DFT results

Task: estimate the HSE06 on r2SCAN geometries result for an O atom (bonded to 2 In, 1 Ga and 1 Zn; 2.74 Å from the defect) at an O vacancy (charge 0; the missing O was bonded to 1 In and 2 Ga; nearest metals Ga at 1.6 Å, In at 1.7 Å, Ga at 2.4 Å, Zn at 2.6 Å and In at 3.4 Å) in amorphous In-Ga-Zn oxide (In:Ga:Zn = 3:1:1) (remark: such values missed their lab check; a learned potential made the glass).
Answer: oxygen-17 quadrupolar coupling C_Q -2.17 MHz

Task: estimate the CCSD(T)//ωB97X-D3(BJ) result for the gas-phase dissociative electron attachment e⁻ + CpH → Cp + H⁻ (parent molecule: cyclopentadiene) (remark: not checked against measurements).
Answer: thermochemical reaction threshold ΔE(0 K) 2.76 eV

Q: What does r2SCAN-D4//ωB97X-D3(BJ) give for the HSCHCH2SH + H⁻ channel of DEA to gaseous HSCH2CH2SH (parent molecule: 1,2-ethanedithiol) (remark: not checked against measurements)?
A: The thermochemical reaction threshold ΔE(0 K) is 3.00 eV.

Task: estimate the r2SCAN+rVV10 result for the etch step *TiF2 + HF(g) → *TiF2-F + H (on 1 O) (HF splitting its H-F bond) on (110)-oriented rutile TiO2 whose fluorinated surface holds 5.2 terminal and 5.2 bridging F ligands per square nanometre (site with one Ti initially coordinated to four O (1.86, 1.90, 1.90, 2.02 Å) and two F (1.97, 1.97 Å), 1.15 nm² surface cell) (remark: not checked against measurements; other bonds change too; sensitive to the slab's thickness; the surface is metastable, as it has a lower form).
Answer: ΔE_rxn for the same dissociation from isolated reactants to the lowest-energy product located (not necessarily the bonding shown in the equation) -1.06 eV

Q: What does rev-vdW-DF2//r2SCAN+rVV10 give for the etch step (*Si)2(*SiH)SiF + HF(g) + H2O(g) → (*Si)2SiF2 + *SiH2 + H2O(g) (HF breaking the Si-Si dimer bond, with H2O as the proton's relay; doped with P; P in place of a subsurface Si, two bonds from the site) on H-terminated Si(100)-(2×1) (one H per dimer atom) (cell area 1.18 nm²) (remark: r2SCAN+rVV10 missed its lab check on barriers; a higher saddle may lie on the way; a state is metallic, and so sensitive to the k-mesh; for very heavy doping, and the dopant's effect is uncertain by about 0.1 eV; the saddle covers only part of the step)?
A: The activation energy Ea with respect to the adsorbed reactant state is 1.07 eV, the transition-state energy minus the sum of the isolated reactant energies is 0.30 eV and the reverse activation energy relative to the adsorbed products is 1.74 eV.

Task: estimate the HSE06 result for a vacancy of Ga next to interstitial H in CuAu-I ordered InGaAs2 (P-4m2) (an ordered alloy, in its lowest form at each charge) (remark: not checked against measurements).
Answer: hydrostatic strain-induced shift in formation energy for charge state q = -1 at ΔV/V = -1.5%, with EF at the valence band maximum -32 meV, hydrostatic strain-induced shift in formation energy for charge state q = -1 at ΔV/V = +1.5%, with EF at the valence band maximum 10 meV, strain-induced shift in formation energy under -2% in-plane biaxial strain on (001), q = -1, EF = E_VBM -53 meV, strain-induced shift in formation energy under +2% in-plane biaxial strain on (001), q = -1, EF = E_VBM -76 meV, formation energy at -1% strain under uniaxial stress along [100] (tetragonal axes) relative to the unstrained crystal, charge state -1, energetically most favourable orientation, Fermi level at the valence band maximum -51 meV and formation energy at +1% strain under uniaxial stress along [100] (tetragonal axes) relative to the unstrained crystal, charge state -1, energetically most favourable orientation, Fermi level at the valence band maximum -44 meV

Q: What does harmonic transition-state theory on rev-vdW-DF2 give for the reaction Ru(CH3C(CH)CHC(CH2)CH3)(dmpd)* → Ru(dmpd)* + CH3C(CH)CHC(CH2)CH3* on Ru(10-15) (dmpd: 2,4-dimethylpentadienyl) (remark: this method missed its lab check on barriers; the barrier may be far too high, as the path may not begin at the reactant's lowest pose)?
A: The log10(k1/s⁻¹), forward step, T = 200 °C is 1.9, the log10(k1/s⁻¹), forward step, T = 300 °C is 4.0, the log10(k1/s⁻¹), forward step, T = 400 °C is 5.5 and the lg(k_rev/s⁻¹) at 300 °C, site-normalised, unit coverages is -0.6.

Task: estimate the rev-vdW-DF2 result for the N(CH3)2 adlayer on the Si-terminated NiSi2(111) surface (supercell area of 1.15 nm²) (remark: not checked against measurements).
Answer: average formation energy per adsorbate at a coverage of 6.1 nm⁻², relative to gas-phase CH4, NH3 and H2 1.68 eV